First-principles data

According to DFT (PBEsol), the band of the bend of OH bonded to Hf and Si (mixed with the Si-O stretch of OH bonded to Si; one mode per cell) at the reacting site after the step O-Hf(OMe)3* → O-HfH(OMe)2* + H2C=O (earlier: Hf(OMe)4 monomer binds at O-H and loses OMe as MeOH) on α-cristobalite SiO$_{2}$(101) with a single-silanol density of 4.9 nm⁻² (1.6 nm² per periodic cell) (remark: not checked against measurements; another conformer than in r2SCAN+rVV10; the product may have lower forms) has an infrared intensity per cell for polarization perpendicular to the surface of 68 km/mol.